Formula, Space group, Method, Energy of the lowest non-altermagnetic order relative to the lowest altermagnetic order [meV per magnetic atom]
vanadium oxide V3O4, No. 109, r2SCAN+U, 1.1
chromium zirconium oxide CrZrO4, No. 109, r²SCAN, -74.2
Ba2MnTaO6, P42/mmc, r²SCAN, -78.3
strontium cerium selenide SrCe2Se4, No. 122, r²SCAN, -16.0
calcium iron niobium oxide Ca2FeNbO6, No. 14, r²SCAN, -16.0
LaFeGeO5, C2/c, r²SCAN, -4.5
TbVO3, Pnma, r²SCAN, -1.1
FeGeVO5, No. 15, r2SCAN+U, -1.0
lutetium titanium oxide LuTiO3, No. 9, r2SCAN+U, -10.1
γ-Ti3O5, No. 15, r2SCAN+U, -18.7
manganese nickel arsenide Mn4Ni2As, No. 123, r²SCAN, -47.3
strontium vanadium oxide Sr3V5O12, No. 230, r2SCAN+U, -25.4
Ca2CuTeO6, No. 14, r²SCAN, -1.5
lithium copper vanadium fluoride LiCuVF7, No. 15, r2SCAN+U, -0.1
TaFe2, Fd-3m, r²SCAN, -217.8
MnZrO4, I41md, r²SCAN, -7.5
L10 CoNi, -, r²SCAN, -533.8